Compound, Symmetry, Method, Result
Sc4Au3Sn, R-3m, DFT (r2SCAN), unscreened intraband plasma energy 3.50 eV; position of the lowest plasmon resonance 12.82 eV; solar absorptance at zero transmittance 48 %; luminous transmittance of a 10 nm thick film 38 %; spectral width of the hyperbolic regime 0.00 eV; mean imaginary dielectric constant ε₂ due to interband transitions at wavelengths of 800 to 2500 nm 24
sodium iron bromide NaFe2Br6, "C2, monoclinic", r²SCAN+U+rVV10, ΔE_hull 69 meV per atom; ρ 3.73 g/cm³
barium manganese bromide BaMnBr4, "I4_1/amd, tetragonal", r²SCAN+U+rVV10, ΔE_hull 90 meV per atom; ρ 3.71 g/cm³
Mn2Ga9 intermetallic, "P2_1/c, monoclinic", DFT (r2SCAN), mean Mn Bader volume 13.0 Å3; mean Ga Bader volume 17.8 Å3
ordered NaTa0.5Nb0.5N2, "P2/m, monoclinic", DFT (r2SCAN), Ta–N nearest-neighbor distance 2.10 angstrom; Nb–N nearest-neighbor distance 2.11 angstrom; Na–N nearest-neighbor distance 2.49 angstrom
C10H8BrN3O2, "P-1, triclinic", r²SCAN+rVV10, elastic constant C45 -1.0 GPa; elastic constant C46 -2.0 GPa; elastic constant C56 1.4 GPa
Mn4GeSe8, "F-43m, cubic", DFT (r2SCAN), heat of formation -0.62 eV/atom
Ca2AgZn3, Cm, DFT (r2SCAN), (ρλ)_max (worst transport axis) 18.1 ×10⁻¹⁶ Ω m²